DFT results

H_{i} in cubic Cu7Si (Fm-3m) was studied in DFT-r2SCAN, where its binding energy of a single interstitial H atom equals -0.58 eV, its relaxation volume Ω_rel of an interstitial hydrogen atom equals 3.1 Å3 and its total magnetic moment of the cell with one extra H atom relative to the pristine cell equals 0.00 μ_B.
Interstitial H in Zr2Rh5Al (Pbam) was studied in DFT-r2SCAN, where its binding energy of a single interstitial H atom equals 0.15 eV, its relaxation volume Ω_rel of an interstitial hydrogen atom equals 2.6 Å3 and its total magnetic moment of the cell with one extra H atom relative to the pristine cell equals 0.00 μ_B.
H_{i} in triclinic PdNi7Si8 (P-1) was studied in DFT-r2SCAN, where its binding energy of a single interstitial H atom equals -1.01 eV, its relaxation volume Ω_rel of an interstitial hydrogen atom equals 3.0 Å3 and its total magnetic moment of the cell with one extra H atom relative to the pristine cell equals 0.00 μ_B.
H_{i} in rhombohedral Cu5Mg (R32) was studied in DFT-r2SCAN, where its binding energy of a single interstitial H atom equals -0.33 eV, its relaxation volume Ω_rel of an interstitial hydrogen atom equals 2.7 Å3 and its total magnetic moment of the cell with one extra H atom relative to the pristine cell equals 0.00 μ_B.
H_{i} in zircon-type ZrSiO4 was studied in DFT-r2SCAN, where its binding energy of a single interstitial H atom equals -3.17 eV, its relaxation volume Ω_rel of an interstitial hydrogen atom equals 6.1 Å3 and its total magnetic moment of the cell with one extra H atom relative to the pristine cell equals 0.99 μ_B.
Interstitial H in V6PdGe (Pm-3) was studied in DFT-r2SCAN, where its binding energy of a single interstitial H atom equals 0.24 eV, its relaxation volume Ω_rel of an interstitial hydrogen atom equals 3.0 Å3 and its total magnetic moment of the cell with one extra H atom relative to the pristine cell equals 0.96 μ_B.
Within DFT-r2SCAN, interstitial H in HgZn2O3 (Fdd2) is found to have a binding energy of a single interstitial H atom of 0.66 eV, a relaxation volume Ω_rel of an interstitial hydrogen atom of 6.9 Å3 and a total magnetic moment of the cell with one extra H atom relative to the pristine cell of 0.00 μ_B.
Within DFT-r2SCAN, H_{i} in monoclinic In21Pd10Ho4 (C2/m) (remark: 4f moments left out) is found to have a binding energy of a single interstitial H atom of -0.37 eV, a relaxation volume Ω_rel of an interstitial hydrogen atom of 3.5 Å3 and a total magnetic moment of the cell with one extra H atom relative to the pristine cell of 0.00 μ_B.
Within DFT-r2SCAN, interstitial H in FeSi2 (Cmce) is found to have a binding energy of a single interstitial H atom of -0.78 eV, a relaxation volume Ω_rel of an interstitial hydrogen atom of 2.3 Å3 and a total magnetic moment of the cell with one extra H atom relative to the pristine cell of 1 μ_B.
Within DFT-r2SCAN, H_{i} in orthorhombic Ni4LaSi (Cmmm) is found to have a binding energy of a single interstitial H atom of 0.22 eV, a relaxation volume Ω_rel of an interstitial hydrogen atom of 3.5 Å3 and a total magnetic moment of the cell with one extra H atom relative to the pristine cell of 0.00 μ_B.
H_{i} in monoclinic Al19Co6 (C2/m) was studied in DFT-r2SCAN, where its binding energy of a single interstitial H atom equals -0.07 eV, its relaxation volume Ω_rel of an interstitial hydrogen atom equals 1.8 Å3 and its total magnetic moment of the cell with one extra H atom relative to the pristine cell equals 0.00 μ_B.
H_{i} in orthorhombic Ga5Co2La (Immm) was studied in DFT-r2SCAN, where its binding energy of a single interstitial H atom equals 0.09 eV, its relaxation volume Ω_rel of an interstitial hydrogen atom equals 2.7 Å3 and its total magnetic moment of the cell with one extra H atom relative to the pristine cell equals 0.00 μ_B.
Interstitial H in MgGa2GeN4 (I-42m) was studied in DFT-r2SCAN (remark: may include the filling of a band), where its binding energy of a single interstitial H atom equals -2.50 eV.
Interstitial H in LaMg3 (Fm-3m) was studied in DFT-r2SCAN (remark: in a cell of 8 atoms), where its binding energy of a single interstitial H atom equals 0.29 eV and its relaxation volume Ω_rel of an interstitial hydrogen atom equals -0.8 Å3.
Within DFT-r2SCAN, H_{i} in orthorhombic Ga2PdZr (Cmcm) (remark: in a cell of 16 atoms) is found to have a binding energy of a single interstitial H atom of -0.45 eV and a relaxation volume Ω_rel of an interstitial hydrogen atom of 3.8 Å3.
H_{i} in tetragonal In3Pd4Sc (I4/mmm) was studied in DFT-r2SCAN, where its binding energy of a single interstitial H atom equals -0.21 eV, its relaxation volume Ω_rel of an interstitial hydrogen atom equals 4.0 Å3 and its total magnetic moment of the cell with one extra H atom relative to the pristine cell equals 0.00 μ_B.
Within DFT-r2SCAN, H_{i} in orthorhombic AlPd3Ca3 (Cmcm) is found to have a binding energy of a single interstitial H atom of 0.43 eV, a relaxation volume Ω_rel of an interstitial hydrogen atom of 3.6 Å3 and a total magnetic moment of the cell with one extra H atom relative to the pristine cell of 0.00 μ_B.
H_{i} in tetragonal In8NiLi2 (P4/mmm) was studied in DFT-r2SCAN, where its binding energy of a single interstitial H atom equals -0.59 eV, its relaxation volume Ω_rel of an interstitial hydrogen atom equals 5.7 Å3 and its total magnetic moment of the cell with one extra H atom relative to the pristine cell equals 0.00 μ_B.
H_{i} in monoclinic Pt3NiSi4 (P2_1/m) was studied in DFT-r2SCAN, where its binding energy of a single interstitial H atom equals -1.23 eV, its relaxation volume Ω_rel of an interstitial hydrogen atom equals 4.1 Å3 and its total magnetic moment of the cell with one extra H atom relative to the pristine cell equals 0.00 μ_B.
H_{i} in orthorhombic Ti2GeSi3 (C222_1) was studied in DFT-r2SCAN, where its binding energy of a single interstitial H atom equals -0.49 eV, its relaxation volume Ω_rel of an interstitial hydrogen atom equals 2.5 Å3 and its total magnetic moment of the cell with one extra H atom relative to the pristine cell equals 0.00 μ_B.
Within r²SCAN+rVV10, H_{i} in tetragonal GaGe2Sb (I-42d) is found to have a binding energy of a single interstitial H atom of -1.21 eV, a relaxation volume Ω_rel of an interstitial hydrogen atom of 2.5 Å3 and a total magnetic moment of the cell with one extra H atom relative to the pristine cell of 0.00 μ_B.
H_{i} in triclinic PtNi7Si8 (P-1) was studied in DFT-r2SCAN, where its binding energy of a single interstitial H atom equals -1.01 eV, its relaxation volume Ω_rel of an interstitial hydrogen atom equals 2.6 Å3 and its total magnetic moment of the cell with one extra H atom relative to the pristine cell equals 0.00 μ_B.
H_{i} in tetragonal Sn2CuCoZr2 (I-42d) was studied in DFT-r2SCAN (remark: may include the filling of a band), where its binding energy of a single interstitial H atom equals -0.35 eV.
H_{i} in monoclinic W4Gd2O15 (P2_1/c) was studied in DFT-r2SCAN, where its binding energy of a single interstitial H atom equals -0.88 eV, its relaxation volume Ω_rel of an interstitial hydrogen atom equals 3.8 Å3 and its total magnetic moment of the cell with one extra H atom relative to the pristine cell equals 1 μ_B.
Within r²SCAN+rVV10, H_{i} in tetragonal In4BiTe3 (I4/mmm) is found to have a binding energy of a single interstitial H atom of -0.85 eV, a relaxation volume Ω_rel of an interstitial hydrogen atom of 12.6 Å3 and a total magnetic moment of the cell with one extra H atom relative to the pristine cell of 0.00 μ_B.
Within DFT-r2SCAN, interstitial H in MnFe3Si4 (R3) is found to have a binding energy of a single interstitial H atom of -0.60 eV, a relaxation volume Ω_rel of an interstitial hydrogen atom of 1.4 Å3, a total magnetic moment of the cell with one extra H atom relative to the pristine cell of -1.06 μ_B and a drop in the cell's total magnetization with one H atom added of 1.06 μ_B.
H_{i} in triclinic Fe11O12 (P-1) was studied in r²SCAN+U, where its binding energy of a single interstitial H atom equals 0.12 eV, its relaxation volume Ω_rel of an interstitial hydrogen atom equals 5.5 Å3 and its total magnetic moment of the cell with one extra H atom relative to the pristine cell equals 1 μ_B.
H_{i} in hexagonal Ni6NdGe4 (P-6m2) was studied in DFT-r2SCAN (remark: 4f moments left out), where its binding energy of a single interstitial H atom equals -0.55 eV, its relaxation volume Ω_rel of an interstitial hydrogen atom equals 3.1 Å3 and its total magnetic moment of the cell with one extra H atom relative to the pristine cell equals 0.00 μ_B.
Within DFT-r2SCAN, interstitial H in RbPrB12 (Fm-3m) (remark: in a cell of 14 atoms) is found to have a binding energy of a single interstitial H atom of -1.09 eV and a relaxation volume Ω_rel of an interstitial hydrogen atom of 2.0 Å3.
Within DFT-r2SCAN, H_{i} in rhombohedral V7Ta6 (R-3m) is found to have a binding energy of a single interstitial H atom of 0.59 eV, a relaxation volume Ω_rel of an interstitial hydrogen atom of 2.8 Å3 and a total magnetic moment of the cell with one extra H atom relative to the pristine cell of 0.00 μ_B.
H_{i} in hexagonal TaScN2 (P6_3/mmc) was studied in DFT-r2SCAN, where its binding energy of a single interstitial H atom equals -1.53 eV, its relaxation volume Ω_rel of an interstitial hydrogen atom equals 2.8 Å3 and its total magnetic moment of the cell with one extra H atom relative to the pristine cell equals 0.00 μ_B.
H_{i} in orthorhombic Ti5P3 (Pnma) was studied in DFT-r2SCAN, where its binding energy of a single interstitial H atom equals 0.29 eV, its relaxation volume Ω_rel of an interstitial hydrogen atom equals 2.6 Å3 and its total magnetic moment of the cell with one extra H atom relative to the pristine cell equals 0.00 μ_B.